DFT results

* ordered MgHfSb0.5As0.5 (Cmcm, orthorhombic): HSE06 calculated electronic band gap 0.00 eV